Simulation summary

monoclinic Bi<sub>2</sub>Sb<sub>2</sub>Se<sub>3</sub>Te<sub>2</sub>S in Cm by PBEsol+D3 (remark: doubtful: it includes the strain energy of another functional's geometry) → energy of mixing ΔE<sub>mix</sub> (reference states: Bi<sub>2</sub>Sb<sub>2</sub>Se<sub>3</sub>Te<sub>3</sub> and Bi<sub>2</sub>Sb<sub>2</sub>Se<sub>3</sub>S<sub>3</sub>, both in space group Cm) 22.89 meV atom⁻¹